Simulation summary

When [RhCl4(H2O)2]- in aqueous media (S = 0 state in an octahedral environment) is calculated with ωB97M-V/SMD//B3LYP-D4 with no outer waters, the partial charge on Rh from IAO population analysis is 1.02 e, the mean IAO partial charge on the Cl ligands is -0.59 e, the mean IAO charge of the aqua ligands is 0.16 e and the maximum hydrogen IAO charge is 0.435 e.